Calculated properties

intermetallic ScVFe$_2$(110) slab [P4/mmm, #123], 8.2 Å film by WC => work function φ 3.55 eV
indium bismuth oxide (InBiO$_2$) [R-3m, #166], (11-20)-oriented surface, 8.4 Å film by PBEsol => work function φ 3.93 eV
NbRu5Al4 [P4/mmm], (101) surface, 8.9 Å film by HSE06 => work function φ 3.95 eV
intermetallic CaMgIn(001) slab [Pnma, #62], 8.7 Å film by r²SCAN+SOC => work function φ 3.14 eV
Fe2CoNi3 [P-3m1], (10-10) surface, 4.3 Å film by r2SCAN => work function φ 4.56 eV
barium strontium platinum silicide (BaSrPtSi), thin (11-20)-oriented layer, about 11 Å thick (on the ordered crystal's own axes) by HISS+SOC => work function φ 2.65 eV
intermetallic Ti$_2$TaNi$_2$Al$_5$(100) slab [P4/mbm, #127], 4.3 Å film by PBEsol => work function φ 4.04 eV
Au4InSnSb2 [I4/mmm], (100) surface, 5.6 Å film by PBEsol => work function φ 4.46 eV
Ti3GaN [P4/mbm], (100) surface, 8.5 Å film by PBEsol => work function φ 2.83 eV
NbSn2S6, Al substituting for Sn in a sheet, 1 in 8 by r2SCAN => work function φ 6.14 eV
intermetallic V$_4$Pd$_5$(001) slab [I4/mmm, #139], 7.4 Å film by r²SCAN+SOC => work function φ 4.33 eV
Bi$_3$SbTe$_6$(010) slab [P2$_1$/m, #11], 6.5 Å film by LDA => work function φ 4.52 eV
IrCo8 [I4/mmm], (001) surface, 7.0 Å film by BEEF-vdW => work function φ 4.87 eV
intermetallic AuCu(10-10) slab [R-3m, #166], 12.2 Å film by BLYP => work function φ 4.38 eV
intermetallic AgAl(001) slab [Fd-3m, #227], 8.0 Å film by LDA => work function φ 4.60 eV
cobalt nitride (Co$_8$N) [Fm-3m, #225], (111)-oriented surface, 4.1 Å film by PBEsol+SOC => work function φ 5.27 eV
ZrTiSn, (001) film, about 8 Å thick (on the ordered crystal's own axes) by MS-B86bl (remark: doubtful) => work function φ 3.23 eV
intermetallic Fe$_3$Pt(0001) slab [R-3m, #166], 3.4 Å film by r2SCAN => work function φ 4.14 eV
strontium sulfide (Sr$_4$S$_3$) [R-3m, #166], (10-11)-oriented surface, 7.3 Å film by r²SCAN+SOC => work function φ 3.32 eV
intermetallic HfTiNbPd(110) slab [P4mm, #99], 4.6 Å film by MVS => work function φ 4.00 eV
PtSbSe(11-20) slab [P3m1, #156], 3.9 Å film by r²SCAN+SOC => work function φ 4.85 eV
intermetallic Sc$_2$HfGa, thin (110)-oriented layer, about 9 Å thick (on the ordered crystal's own axes), with Pb for the outermost Ga by vdW-DF3-opt2 => work function φ 4.23 eV
intermetallic Pd$_8$ZnIn$_2$, thin (110)-oriented layer, about 12 Å thick (on the ordered crystal's own axes) by HSE06 => work function φ 4.41 eV
intermetallic CaPd$_2$Au$_4$(101) slab [I4/mmm, #139], 12.7 Å film by HSE06 => work function φ 4.82 eV
ordered Hf$_{0.5}$Ti$_{0.5}$Se$_2$, ultrathin sheet by PBEsol => work function φ 5.29 eV
Y$_5$SbBi$_4$(100) slab [Immm, #71], 8.8 Å film by HSE06 => work function φ 3.85 eV
intermetallic LiZrPtGa(110) slab [F-43m, #216], 6.7 Å film by WC => work function φ 3.26 eV
HfNiSi [R-3m], (10-11) surface, 10.5 Å film by r2SCAN => work function φ 4.02 eV
iron nitride (Fe$_3$N$_2$) [Pnma, #62], (001)-oriented surface, 11.0 Å film by PBEsol => work function φ 4.96 eV
titanium manganese telluride (Ti$_2$MnTe$_6$), neutral Ti vacancy in a sheet, 27-atom cell by PBEsol => work function φ 4.93 eV
intermetallic Zn$_3$In, thin (001)-oriented layer, about 8 Å thick, with Cd for the outermost In by HSE12s => work function φ 4.19 eV
Nb3W4Mo [P4mm], (110) surface, 6.7 Å film by PBEsol => work function φ 4.75 eV